| compound | space group | case | theory | remark | result | measured |
|---|---|---|---|---|---|---|
| intermetallic PtAg3 | Pm-3m | - | r2SCAN meta-GGA | - | lattice constant a 4.0523 Å | - |
| Tl | P63/mmc | - | RPBE | - | lattice constant a 3.688 Å; lattice constant c 5.728 Å | a = 3.46 Å (hex) |
| tantalum silicide Ta2Si | I4/mcm | - | r2SCAN meta-GGA | - | lattice constant a 6.166 Å; lattice constant c 5.0513 Å | a = 6.157, c = 5.04 Å (CuAl2 type) |
| rock-salt SnP | - | - | DFT (PBEsol) | - | lattice constant a 5.5138 Å | a = 5.536 Å (NaCl type, high-pressure phase quenched to ambient, powder X-ray diffraction) |
| Zr-alloyed SrTiO3 perovskite with 1 Zr on the Ti sublattice per 4 formula units | - | film orientation: (001), biaxial strain: 0%, SG: P1, axes: pseudocubic, a ≤ b | r2SCAN+rVV10 | not checked against measurements; for one orientation of the dopants | lattice constant a 3.953 Å; lattice constant b 3.953 Å; lattice constant c 3.978 Å; volume per formula unit 62.15 Å³; mean bond angle at the anions that join octahedra 166.9 degrees; largest deviation of a cell angle from 90° 0.1 degrees | - |
| polar orthorhombic (Pca21) HfO2 with Ti on 6.25% of the cation sites | - | (001) film at +2% biaxial strain, one quasi-random Hf30Ti2O64 cell | r2SCAN meta-GGA | not checked against measurements | lattice constant a 5.347 Å; lattice constant b 5.111 Å; lattice constant c 5.002 Å | - |
| zb-GaN:La with La on 8.33% of cation sites | - | fully relaxed Ga44La4N48 supercell, one special quasi-random structure | DFT-LDA | not checked against measurements | lattice constant a 4.539 Å | - |
| perovskite-type SrTiO3 | - | (111) layer biaxially strained by -2%, P-1 space group, pseudocubic axes a, b, c sorted from shortest to longest | r2SCAN+rVV10 | not checked against measurements | lattice constant a 3.855 Å; lattice constant b 3.864 Å; lattice constant c 3.868 Å; volume per formula unit 57.57 Å³; mean bond angle at the anions that join octahedra 171.3 degrees; largest deviation of a cell angle from 90° 1.4 degrees | - |
| Ca-doped layered hexagonal ZnO (33.3% of cation sites, layers held flat) | - | fully relaxed Zn32Ca16O48 supercell, one special quasi-random structure | DFT-LDA | not checked against measurements | lattice constant a 3.535 Å; lattice constant c 4.530 Å | - |
| Mg and Ti co-doped wurtzite Al0.67Sc0.33N (2.08% and 2.08% of cation sites, respectively) | - | fully relaxed Al30Sc16TiMgN48 supercell, one special quasi-random structure | DFT-LDA | not checked against measurements | lattice constant a 3.259 Å; lattice constant c 4.902 Å | - |
| Mg and Hf co-doped wurtzite GaN (12.5% and 12.5% of cation sites, respectively) | - | fully relaxed Ga36Mg6Hf6N48 supercell, one special quasi-random structure | DFT (PBEsol) | not checked against measurements | lattice constant a 3.260 Å; lattice constant c 5.205 Å | - |
| polar Pca2₁ phase of HfO2 with 12.5 cat.% Gd and compensating vacancies on 3.12% of O sites | - | (001) epitaxial film, 0% biaxial strain, alloy modeled by one Hf28Gd4O62 SQS | r2SCAN+rVV10 | not checked against measurements | lattice constant a 5.256 Å; lattice constant b 5.065 Å; lattice constant c 5.120 Å | - |
| intermetallic BaCu2Ga | R-3m | - | RPBE | - | lattice constant a (hexagonal axes) 4.387 Å; lattice constant c (hexagonal axes) 17.312 Å | - |
| Pca2₁ ZrO2 with 3.12% Gd on cation sites and 1.56% F on anion sites | - | fully relaxed Zr31GdO63F supercell, one special quasi-random structure | DFT (PBEsol) | not checked against measurements | lattice constant a 5.267 Å; lattice constant b 5.062 Å; lattice constant c 5.086 Å | - |
| AlN (wurtzite), Sc content 8.33% of cation sites | - | fully relaxed Al44Sc4N48 supercell, one special quasi-random structure | r2SCAN meta-GGA | - | lattice constant a 3.145 Å; lattice constant c 4.995 Å | - |
| Ru | P63/mmc | with an isotropic external pressure maintained at 8 GPa | RPBE | - | lattice constant a 2.711 Å; lattice constant c 4.278 Å | - |